According to PBEsol (partly with r²SCAN force constants) + T-matrix and Boltzmann transport, an Ir substitutional on C (IrC) in 3C-SiC (1E20 defects/cc, defect charge +1, free-carrier scattering off) (remark: the same calculation in r2SCAN missed its lab check on dopants that give free carriers; the defect's scattering is probably a little low; from a small supercell, whose images affect the defect strongly) has a mean defect-induced phonon scattering rate at 2 THz of 20 ns⁻¹, a mean defect-induced phonon scattering rate at 3 THz of 240 ns⁻¹, a mean defect-induced phonon scattering rate at 4 THz of 34 ns⁻¹, a mean defect-induced phonon scattering rate at 6 THz of 41 ns⁻¹, a mean defect-induced phonon scattering rate at 8 THz of 120 ns⁻¹ and a mean defect-induced phonon scattering rate at 12 THz of 110 ns⁻¹.